{"formula": "Y₆As₅Bi", "sg": "C2/m, no. 12", "case": "neutral Hᵢ, supercell size: 36 atoms, reference: pure elements", "xc": "HSE06 hybrid DFT", "remark": "doubtful: it includes the strain energy of another functional's geometry", "formation enthalpy [eV]": 1.09}
{"formula": "CuGeO3", "case": "neutral Ge vacancy in a sheet, 30-atom cell, from the pure elements", "xc": "DFT (PBEsol)", "remark": "not the ground state; doubtful", "formation enthalpy [eV]": 7.04}
{"formula": "MnNi₅P", "sg": "P4/mmm, no. 123", "case": "neutral v_Mn, supercell size: 28 atoms, reference: pure elements", "xc": "r2SCAN meta-GGA", "formation enthalpy [eV]": 3.09}
{"formula": "HfAg₃S₄", "sg": "P4̄3m, no. 215", "case": "neutral v_Hf, supercell size: 32 atoms, reference: pure elements", "xc": "AM05", "remark": "doubtful: it includes the strain energy of another functional's geometry", "formation enthalpy [eV]": 7.88}
{"formula": "MnCr₂GeSe₆", "sg": "R3, no. 146", "case": "neutral v_Cr (site 1 of 2), supercell size: 30 atoms, reference: pure elements", "xc": "r²SCAN+rVV10", "remark": "doubtful: it includes the strain energy of another functional's geometry", "formation enthalpy [eV]": 2.82}
{"formula": "Mg₂Rh₅CoB₂", "sg": "P4/mbm, no. 127", "case": "neutral v_Mg, supercell size: 40 atoms, reference: pure elements", "xc": "DFT (PBEsol)", "formation enthalpy [eV]": 3.17}
{"formula": "Nb3Ni2", "sg": "I4/mmm", "case": "neutral Ni-on-Nb antisite (14-fold site), 25-atom cell, Nb-rich", "xc": "AM05", "remark": "doubtful: it includes the strain energy of another functional's geometry", "formation enthalpy [eV]": 0.52}
{"formula": "BaAg₂SiSe₂Te₂", "sg": "C2, no. 5", "case": "neutral Si_Te, supercell size: 32 atoms, reference: pure elements", "xc": "DFT (PBEsol)", "formation enthalpy [eV]": 1.80}
{"formula": "V₃N₂", "sg": "R3̄c, no. 167", "case": "neutral Nᵢ, in the vanadium-rich limit, using a cell of 40 atoms", "xc": "vdW-DF-C09", "remark": "doubtful: it includes the strain energy of another functional's geometry", "formation enthalpy [eV]": 2.13}
{"formula": "Cu₄InSb", "sg": "F4̄3m, no. 216", "case": "neutral Sb_Cu, supercell size: 24 atoms, reference: pure elements", "xc": "r2SCAN meta-GGA", "remark": "doubtful", "formation enthalpy [eV]": 1.24}
{"formula": "Pt₂Cu", "sg": "P1̄, no. 2", "case": "neutral v_Cu (next to 4 Cu and 8 Pt), in the platinum-rich limit, using a cell of 36 atoms", "xc": "HSE06 hybrid DFT", "remark": "doubtful: it includes the strain energy of another functional's geometry", "formation enthalpy [eV]": 0.90}
{"formula": "Ba₃Au₂In₇", "sg": "C2/m, no. 12", "case": "neutral Bᵢ, supercell size: 36 atoms, reference: pure elements", "xc": "r2SCAN meta-GGA", "remark": "doubtful: it includes the strain energy of another functional's geometry", "formation enthalpy [eV]": 2.49}
{"formula": "YPtZnAl2", "sg": "I4mm", "case": "neutral H interstitial, 25-atom cell, from the pure elements", "xc": "r²SCAN+SOC", "formation enthalpy [eV]": 0.27}
{"formula": "Zn₈S₄Se₃Te", "sg": "Pmm2, no. 25", "case": "neutral S_Se (site 2 of 2), supercell size: 32 atoms, reference: pure elements", "xc": "SevenNet-0 (machine-learned potential)", "formation enthalpy [eV]": -0.16}
{"formula": "ZrCu9In2", "sg": "R-3m", "case": "neutral In-on-Cu antisite (site 3 of 3), 36-atom cell, from the pure elements", "xc": "HSE06 hybrid DFT", "remark": "doubtful: it includes the strain energy of another functional's geometry", "formation enthalpy [eV]": 0.45}
{"formula": "Mg2Ga", "sg": "R32", "case": "neutral Mg vacancy (next to 6 Ga and 6 Mg), 24-atom cell, Ga-rich", "xc": "HSE06 hybrid DFT", "remark": "doubtful: it includes the strain energy of another functional's geometry", "formation enthalpy [eV]": 0.29}